Calculations on the trigonal RuCoCu2Al6 (11-20) surface (P3m1) (t_film = 4.1 Å) with MACE-MPA-0 (machine-learned potential) yield a surface formation energy of 1.37 J/m².
Calculations on the orthorhombic YWC2 (110) surface (Pnma) (t_film = 7.2 Å) with PBEsol yield a surface formation energy of 2.63 J/m².
Calculations on the orthorhombic NaIn2I3 (001) surface (Immm) (t_film = 7.2 Å) with TM (remark: doubtful: it includes the strain energy of another functional's geometry) yield a surface formation energy of 0.18 J/m².
With SevenNet-0+D3(BJ) (machine-learned potential), we obtain for the scheelite-type scandium vanadate (001) surface (I41/a) (t_film = 7.9 Å) a surface formation energy of 0.72 J/m².
With PET-OMAD-S (machine-learned potential), we obtain for the (11-20) surface of CdGaSbSe (R3m) (6.5 Å film) a surface formation energy of 0.42 J/m².
With PBEsol, we obtain for the orthorhombic BaMgAuGa2 (100) surface (Imm2) (t_film = 8.9 Å) a surface formation energy of 0.89 J/m².
With optB86b-vdW, we obtain for the monoclinic V5Mo (110) surface (C2/m) (t_film = 11.0 Å) (remark: doubtful: it includes the strain energy of another functional's geometry) a surface formation energy of 3.09 J/m².
Calculations on the tetragonal ZrTiPd (110) surface (I4mm) (t_film = 11.2 Å) with EAM (force field) yield a surface formation energy of 1.47 J/m².
Calculations on the (11-20) surface of InGaO2 (R-3m) (6.0 Å film) with PBEsol yield a surface formation energy of 1.16 J/m².
Calculations on the tetragonal Hf8Sn (110) surface (I4/mmm) (t_film = 13.4 Å) with HISS (remark: doubtful: it includes the strain energy of another functional's geometry) yield a surface formation energy of 2.21 J/m².
With SevenNet-0 (machine-learned potential), we obtain for the tetragonal CoPd4Al5 (101) surface (P4/mmm) (t_film = 11.6 Å) a surface formation energy of 1.62 J/m².
With PBEsol, we obtain for the trigonal Rh2Au3Zn4 (11-20) surface (P-3m1) (t_film = 8.6 Å) a surface formation energy of 1.44 J/m².
Calculations on the (11-20) surface of GaAl2B2As5 (R3m) (3.8 Å film) with r²SCAN+D4 yield a surface formation energy of 0.59 J/m².
With HSE06, we obtain for the rhombohedral Hf2ZnN (11-20) surface (R-3m) (t_film = 4.8 Å) (remark: doubtful: it includes the strain energy of another functional's geometry) a surface formation energy of 2.05 J/m².
Calculations on the cubic RhSn2 (311) surface (Fm-3m) (t_film = 11.4 Å) with MACE-MPA-0 (machine-learned potential) yield a surface formation energy of 0.94 J/m².
Calculations on the tetragonal Ba2SrMg (110) surface (P4/mmm) (t_film = 9.2 Å) with r²SCAN+SOC yield a surface formation energy of 0.39 J/m².
With HSE06, we obtain for the orthorhombic IrPTe (010) surface (Pmn21) (t_film = 9.8 Å) (remark: doubtful: it includes the strain energy of another functional's geometry) a surface formation energy of 1.40 J/m².
Calculations on the tetragonal LaRhNiP2 (100) surface (P4/nmm) (t_film = 6.1 Å) with PET-OMat-S (machine-learned potential) yield a surface formation energy of 1.06 J/m².
With PBEsol, we obtain for the tetragonal indium antimonide (100) surface (P42/mnm) (t_film = 11.9 Å) a surface formation energy of 0.29 J/m².
With PBEsol+SOC, we obtain for the tetragonal TiAgAl2 (100) surface (I-4m2) (t_film = 7.8 Å) a surface formation energy of 1.77 J/m².
With LDA, we obtain for the orthorhombic RbLiO (100) surface (Pnma) (t_film = 9.7 Å) (remark: doubtful: it includes the strain energy of another functional's geometry) a surface formation energy of 0.49 J/m².
With HISS+SOC, we obtain for the (110) surface of TiPtAu (I4mm) (4.7 Å film) (remark: doubtful: it includes the strain energy of another functional's geometry) a surface formation energy of 1.64 J/m².
With PET-OMAD-S (machine-learned potential), we obtain for the cubic VMo (110) surface (Fd-3m) (t_film = 4.3 Å) a surface formation energy of 2.81 J/m².
With SevenNet-0 (machine-learned potential), we obtain for the trigonal SrMgCu2Zn2 (11-20) surface (P-3m1) (t_film = 6.4 Å) a surface formation energy of 0.69 J/m².
With SevenNet-l3i5 (machine-learned potential), we obtain for the tetragonal Ag8Ga (110) surface (I4/mmm) (t_film = 12.1 Å) a surface formation energy of 0.85 J/m².
Calculations on the cubic Ta3Al2C (001) surface (P4132) (t_film = 5.3 Å) with PET-OMAD-S (machine-learned potential) yield a surface formation energy of 2.92 J/m².
Calculations on the rhombohedral BaOsF6 (11-20) surface (R-3m) (t_film = 3.8 Å) with PBEsol yield a surface formation energy of 0.21 J/m².
With Stillinger-Weber (force field), we obtain for the monoclinic Hg3SSe2 (010) surface (Cc) (t_film = 12.8 Å) a surface formation energy of 0.59 J/m².
Calculations on the monoclinic Y2Mo2Ge2C (100) surface (C2/m) (t_film = 9.2 Å) with HSE06 (remark: doubtful: it includes the strain energy of another functional's geometry) yield a surface formation energy of 2.43 J/m².
Calculations on the (110) surface of ZrTi3V2C6 (C2/m) (8.7 Å film) with HSE06 (remark: doubtful: it includes the strain energy of another functional's geometry) yield a surface formation energy of 2.52 J/m².
With r²SCAN+SOC, we obtain for the monoclinic IrPtGe2 (010) surface (P21/m) (t_film = 3.7 Å) (remark: doubtful: it includes the strain energy of another functional's geometry) a surface formation energy of 1.10 J/m².
With r2SCAN, we obtain for the monoclinic InGa3N2Sb2 (010) surface (Cm) (t_film = 5.7 Å) a surface formation energy of 0.46 J/m².